Q: What does r2SCAN give for Sr3Zn3Ga (space group C2/m, #12)?
A: The elastic constant (C11) is 47.8 GPa, the elastic constant (C12) is 25.1 GPa, the elastic constant (C13) is 15.6 GPa, the elastic constant (C22) is 59.3 GPa, the elastic constant (C23) is 21.0 GPa and the elastic constant (C33) is 54.4 GPa.